With PBE+D3(BJ), we obtain for a neutral K vacancy in K [Fm-3m] (27-atom cell) a density of states N(E) averaged over approximately E_F ± 0.4 eV of 0.755 states/eV per atom.

With EAM (force field), we obtain for a neutral Ag vacancy (site 2 of 2) in Ag [C2/m] (27-atom cell, from the pure elements) a formation energy of 0.97 eV.

Calculations on IrNiSi2(110) surface [Pmc2_1, No. 26] (8.7 Å thick) with PW91 yield a vacuum work function of 4.63 eV.

With GGA-PBE, we obtain for Ni4P2SbAsS4 [P1] a mean atomic volume of 15.5 Å3/atom.

With GGA-PBE, we obtain for an Al_Si center (site 5 of 5) in ordered TiGe0.25Si1.75 [C2, No. 5] (14.3% Al substitution) a lattice constant a of 8.674 Å, a b lattice parameter of 8.362 Å, a c-axis lattice parameter of 4.869 Å, a ⟨d_NN⟩ (dopant site, 14-fold coordination) of 2.878 Å and a volumetric strain based on volume per atom of 2.104 %.

With DFT-LDA, we obtain for In4AsPO10 [P1, No. 1] a mean atomic volume of 12.5 Å3/atom.

With DFT-LDA, we obtain for the (010) surface of ZrGa2 [Cmmm] (6.5 Å film) (remark: doubtful: it includes the strain energy of another functional's geometry) a surface formation energy of 1.46 J m⁻².

Calculations on PbSi2Ge3 [Imm2, No. 44] with GGA-PBEsol yield a lattice constant a of 4.069 Å, a b lattice parameter of 12.25 Å, a c-axis lattice parameter of 5.825 Å, a crystal density of 5.507 g/cc, a ⟨d_NN⟩ of 2.448 Å and a min. internuclear distance of 2.402 Å.

Calculations on the (11-20) surface of PTaC2 [R3m] (9.1 Å film) with r2SCAN+SOC yield a vacuum work function of 3.74 eV.

With optB88-vdW, we obtain for a 2D form of ordered GaTe0.5Se0.5 [R3m, No. 160] (3 layers thick) (remark: doubtful) an E_vac − E_VBM of 4.52 eV.

With GGA-PBEsol, we obtain for Ni2Cu3(001) surface [Immm, No. 71] (12.4 Å thick) a vacuum work function of 4.81 eV.

Calculations on a 2D form of BiSbSeTe2 [C2/m, No. 12] (2 layers thick) with HSE06 hybrid DFT yield a conduction band minimum below the vacuum level of 4.38 eV.

Calculations on magnesium tin nitride (MgSnN2) [R3m, No. 160] with GGA-PBEsol yield a mean atomic volume of 14.1 Å3/atom.

With GGA-PBEsol, we obtain for a Co_Ni center in TiNiSi4 [R-3m, No. 166] (substituted fraction x = 1/4) a substitution energy of -0.54 eV.

Calculations on the (11-20) surface of NiAs-type CrSb [P63/mmc] (4.0 Å film) with GGA-PBEsol yield a density of states N(E) averaged over approximately E_F ± 0.4 eV of 0.508 states/eV per atom, a degree of spin polarisation around E_F of 59.04 % and a largest local spin magnetic moment μ_spin of 3.292 μ_B.

With PET-OMat-S (machine-learned potential), we obtain for ordered Sc0.5In0.5N(010) surface [C2/m, No. 12] (6.5 Å thick) a surface formation energy of 1.83 J m⁻².

With GGA-PBE, we obtain for WZ aluminium arsenide(10-10) surface (13.9 Å thick) a surface formation energy of 0.62 J m⁻².

With HSEsol, we obtain for 2H-silver indium oxide a computed bandgap energy of 1.61 eV. In the lab, AgInO2 (α, delafossite, R-3m) shows a band gap of 1.92 eV.

With rVV10, we obtain for a 2D form of TiGaCl6 [R3, No. 146] (1 ML) a net spin moment of 0.12 μ_B/atom.

With GGA-PBE, we obtain for a Vac_Se^× center in Zn3SSeTe [P3m1, No. 156] (relative to the pure elements, supercell of 24 atoms) (remark: doubtful: it includes the strain energy of another functional's geometry) a formation energy of 3.03 eV.

Calculations on Ta substituting for Mo in rutile MoO2 [P42/mnm] (1 in 8) with SCAN yield a density of states N(E) averaged over approximately E_F ± 0.4 eV of 0.224 states/eV per atom, a degree of spin polarisation around E_F of 98.56 %, a net spin magnetization integrated over the cell of 15 μ_B and a largest local spin magnetic moment μ_spin of 2.034 μ_B.

With DFT-LDA, we obtain for VTaNbC3 [P3m1, No. 156] a density of states N(E) averaged over approximately E_F ± 0.4 eV of 0.439 states/eV per atom.

Calculations on ScInO3 [R-3, No. 148] with r2SCAN+rVV10 yield a computed min. direct gap of 4.107 eV.

With r2SCAN meta-GGA, we obtain for a Vac_S^× center (site 7 of 8) in NbW2MoS8 [P3m1, No. 156] (36-atom supercell) a density of states N(E) averaged over approximately E_F ± 0.4 eV of 0.231 states/eV per atom.

With GGA-PBEsol, we obtain for Ti2AuCu [P4mm, No. 99] a B_0 of 155 GPa.

Calculations on the (110) surface plane of disodium acetylide (NaC) [I4_1/acd, No. 142] (12.0 Å thick) with GGA-PBE yield a surface formation energy of 0.43 J m⁻².

With GGA-PBE, we obtain for Pb5S4Te [R-3m] a ΔH_f of -0.52 eV per atom.

With GGA-PBE, we obtain for Cu2HgSiSe4 [I-4, No. 82] a lattice constant a of 5.730 Å and a c-axis lattice parameter of 11.47 Å.

Calculations on Au2ZnSiO4 [P-3m1, No. 164] with r2SCAN+D4 (remark: doubtful) yield a density of states N(E) averaged over approximately E_F ± 0.4 eV of 0.529 states/eV per atom.

Calculations on a 2D form of ordered Sn0.5Ge0.5Se2 [P2/m, No. 10] (2 layers thick) with PBE+D3 yield an E_vac − E_VBM of 5.68 eV.

Calculations on a sheet of WMo2S6 [Cm] (4 layers) with r2SCAN+D3(BJ) yield an energy of cleavage of 0.48 J m⁻².

With r2SCAN+rVV10, we obtain for PbSnSSe(11-20) surface [R3m, No. 160] (6.4 Å thick) (remark: doubtful: it includes the strain energy of another functional's geometry) a surface formation energy of 0.54 J m⁻².